According to PBE, TaVCN (space group R3m) has a density of states within about 0.2 eV of the Fermi level of 0.440 states/eV per atom and a mean Fermi velocity of 4.592 10⁵ m/s.